First-principles data

[phonons alone in r2SCAN, at 300 K] intermetallic BaSn [Cmcm, No. 63]: mean free path of electrons at 300 K in r2SCAN = 13.2 nm
[phonons alone in r2SCAN, at 300 K] intermetallic PdBe4Cd [F-43m, No. 216]: mean free path of electrons at 300 K in r2SCAN = 20.8 nm
[phonons alone in r2SCAN, at 300 K] lithium rhodium germanide LiRh2Ge [Fm-3m, No. 225]: mean free path of electrons at 300 K in r2SCAN = 31.8 nm
[phonons alone in r2SCAN, at 300 K] SrPd3Tl2 [P6mm]: mean free path of electrons at 300 K in r2SCAN = 22.4 nm